At the r²SCAN level, ZnNd2BaO5 (I4/mcm) shows an elastic constant C11 of 211 GPa, an elastic constant C12 of 95.1 GPa, an elastic constant C13 of 76.8 GPa, an elastic constant C33 of 237 GPa, an elastic constant C44 of 68.4 GPa and an elastic constant C66 of 71.8 GPa.

At the r²SCAN level, RuCoFe2P2 (Pmc21) shows a magnetization of 0.73 T and a spin polarization at EF of -39 %.